First-principles data

When a surface Ni atom (bonded to 2 H and 9 Ni; 0.1 Å above the adsorbate-free surface's top heavy atom) beside the adsorbed product of the step H2 → H* + H* (H2 dissociates at a bond to H) on pristine nickel (111) substrate (areal coverage of 1.20 per square nanometer) is calculated with PBEsol ΔSCF on r2SCAN+rVV10 geometries (remark: the product may have lower forms; about the mean of a spin-split line), the binding energy offset of the nickel 2p3/2 photoemission peak from the substrate's own peak is -0.05 eV.